Q: What does DFT-r2SCAN give for a metal with a share of the trapped electrons at an O vacancy (charge 0) in amorphous oxide of In and Ga in the atomic ratio 1:2 (remark: such values missed their lab check, which had only other elements; a learned potential made the glass; some sites include a lasting rearrangement of the glass)?
A: The mean absolute nuclear quadrupole coupling constant C_Q of indium-115 across 8 sites where that atom is indium is 325 MHz, the min abs(C_Q) for ¹¹⁵In over 8 sites where that atom is In is 96 MHz, the maximum magnitude of the ¹¹⁵In quadrupolar coupling constant C_Q over 8 In sites is 492 MHz, the 1σ spread in the magnitude of C_Q(¹¹⁵In) across 8 In sites is 127 MHz, the ¹¹⁵In C_Q magnitude (mean of the 3 sites with 3 O neighbors) is 407 MHz and the ¹¹⁵In C_Q magnitude (mean of the 4 sites with 4 O neighbors) is 280 MHz.

Task: estimate the LAK on r2SCAN geometries result for a metal with a share of the trapped electrons at an O vacancy (charge 0) in low-density a-InGaZnO4 model with ρ = 5.24 g·cm⁻³ (remark: such values missed their lab check, which had only other elements; a learned potential made the glass; some sites include a lasting rearrangement of the glass).
Answer: mean absolute nuclear quadrupole coupling constant C_Q of indium-115 across 19 sites where that atom is indium 331 MHz, min abs(C_Q) for ¹¹⁵In over 19 sites where that atom is In 173 MHz, maximum magnitude of the ¹¹⁵In quadrupolar coupling constant C_Q over 19 In sites 511 MHz, 1σ spread in the magnitude of C_Q(¹¹⁵In) across 19 In sites 81 MHz, ¹¹⁵In C_Q magnitude (mean of the 9 sites with 3 O neighbors) 360 MHz and ¹¹⁵In C_Q magnitude (mean of the 9 sites with 4 O neighbors) 283 MHz

Task: estimate the LAK on r2SCAN geometries result for the metal atom (of those within 4 Å) whose 1s level changes most at interstitial H (charge +1) in a-In2O3 (remark: such values missed their lab check, which had only other elements; a learned potential made the glass; some sites aren't minima in HSE06; some sites include a lasting rearrangement of the glass).
Answer: mean absolute nuclear quadrupole coupling constant C_Q of indium-115 across 16 sites where that atom is indium 203 MHz, min abs(C_Q) for ¹¹⁵In over 16 sites where that atom is In 80 MHz, maximum magnitude of the ¹¹⁵In quadrupolar coupling constant C_Q over 16 In sites 284 MHz, 1σ spread in the magnitude of C_Q(¹¹⁵In) across 16 In sites 61 MHz, ¹¹⁵In C_Q magnitude (mean of the 8 sites with 5 O neighbors) 217 MHz and ¹¹⁵In C_Q magnitude (mean of the 7 sites with 6 O neighbors) 185 MHz

Task: estimate the HSE06 on r2SCAN geometries result for a metal with a share of the trapped electrons at an O vacancy holding one H (charge -1; with two electrons trapped on metals) in amorphous oxide with a metal composition of In:Ga:Zn = 3:1:1 (remark: such values missed their lab check, which had only other elements; a learned potential made the glass; most sites may ionize in a larger cell; some sites include a lasting rearrangement of the glass; most sites are probably less stable than at charge +1).
Answer: mean absolute nuclear quadrupole coupling constant C_Q of indium-115 across 10 sites where that atom is indium 263 MHz, min abs(C_Q) for ¹¹⁵In over 10 sites where that atom is In 182 MHz, maximum magnitude of the ¹¹⁵In quadrupolar coupling constant C_Q over 10 In sites 343 MHz and 1σ spread in the magnitude of C_Q(¹¹⁵In) across 10 In sites 49 MHz